## BrCl8NaTi2 in C2/c, no. 15
r²SCAN+U+rVV10 results
density: 2.65 g/cm³
energy above competing phases: 11 meV/atom

## InTe8TlY4 in R-3m, no. 166
vdW-DF3-opt2 results
magnetic moment: 0.00 μB per atom

## O8Se3Ti in Ia-3, no. 206
r²SCAN+rVV10 results
magnetic moment: 0.00 μB per atom

## Cs2GeSnTe4 in P21/c, no. 14, temperature: 300
Boltzmann equation in r²SCAN+rVV10 results
mean lattice thermal conductivity at 300 K by the Boltzmann equation in r2SCAN: 0.20 W/(m K)
lattice thermal conductivity in its worst direction at 300 K by the Boltzmann equation in r2SCAN: 0.20 W/(m K)
ratio of the best direction's lattice thermal conductivity to the worst's at 300 K by the Boltzmann equation in r2SCAN: 1.08
mean width of the phonons, as a share of their frequency, in r2SCAN with dispersion forces at 300 K: 5.6 %
share of the lattice thermal conductivity that is tunnelling between modes in r2SCAN with dispersion forces at 300 K: 55 %

## Be2LaN2 in P4/mbm, no. 127
r²SCAN+rVV10 results
density: 5.24 g/cm³
energy above competing phases: -19 meV/atom
cohesive energy: 5.62 eV/atom
states at Fermi level: 0.22 per eV per atom

## CdCs2GeO4 in Pca21, no. 29
r²SCAN+rVV10 results
formation energy: -1.79 eV per atom

## SnGe2I6 in R-3
r²SCAN+rVV10 results
formation energy: -0.38 eV per atom

## KNbTe2 in R3m, no. 160
a fit to the RPA's screening (on r²SCAN's bands) results
inverse range of the screening: 1.22 Å⁻¹

## Au2InTe4Tl in I222, no. 23
HSE06 results
calculated band gap: 0.91 eV

## B4Mo2PSc in P-6m2, no. 187, spin-orbit: if heavy
r2SCAN results
logarithmic mean energy of the phonons that couple in r2SCAN, with any correction for spin-orbit coupling: 29.0 meV
London penetration depth without defects in r2SCAN, with any correction for spin-orbit coupling: 51 nm
coherence length without defects in r2SCAN, with any correction for spin-orbit coupling: 56 nm
spread of the superconducting gap over the Fermi surface in r2SCAN, with any correction for spin-orbit coupling: 53 %
product of λ and the phonons' mean square energy in r2SCAN, with any correction for spin-orbit coupling: 1165 meV²

## HgSiSe3 in C2221
r2SCAN results
density: 5.57 g/cm³
energy above competing phases: 17 meV/atom
cohesive energy: 2.95 eV/atom

## FeKMn2O6 in Cmcm, no. 63
r²SCAN+U results
remark: the magnetic order is undecided
magnetic moment: 0.00 μB per atom

## Be2C4Hf3 in R-3m, no. 166
r2SCAN results
resistivity at 300 K of a square wire 8 nm wide in r2SCAN: 45.2 μΩ cm

## AsCuLuO in P4/nmm, no. 129
r²SCAN, from the optical spectrum results
plasma energy of the free electrons: 3.78 eV

## pretulite (scandium phosphate), temperature: 300
HSE06 results
lattice thermal conductivity in its best direction at 300 K by the Boltzmann equation in HSE06: 19.77 W/(m K)
mean lattice thermal conductivity with one isotope of each element at 300 K by the Boltzmann equation in HSE06: 15.19 W/(m K)
share of the heat-carrying phonons' scattering that is by four-phonon collisions at 300 K by the Boltzmann equation in HSE06: 6.9 %
free path beyond which half of the heat is carried at 300 K by the Boltzmann equation in HSE06: 23.9 nm
lattice thermal conductivity along a at 300 K by the Boltzmann equation in HSE06: 12.85 W/(m K)
lattice thermal conductivity along b at 300 K by the Boltzmann equation in HSE06: 12.85 W/(m K)

## MgNi2O4 in P4122, no. 91
r²SCAN+U results
magnetic moment: 0.29 μB per atom

## rock salt strontium polonide
r²SCAN+rVV10 results
shear modulus: 21 GPa
Young's modulus: 51 GPa

## B2CuP5 in I-42m, no. 121
r2SCAN results
bulk modulus: 133 GPa

## Bi3CoHf3Ir2 in Imm2, no. 44
r2SCAN results
volume: 21.2 Å³ per atom

## B2Se4Zn in Pc, no. 7
Meep, on r²SCAN+rVV10 with the gap of HSE06 results
efficiency of a flat lens's zone at 532 nm: 77 %

## AgTeO3 in P21/m
DD-r²SCANH with spin-orbit coupling results
calculated band gap: 3.30 eV

## Sc5As3Te2 in R-3m
r2SCAN results
formation energy: -1.56 eV per atom

## B3Ru7 in P63mc, no. 186
r2SCAN results
shear modulus: 116 GPa
Young's modulus: 310 GPa

## Ga4HfSe6 in R-3m, no. 166, (0001) facet
r²SCAN+D4 results
ionization energy: 5.79 eV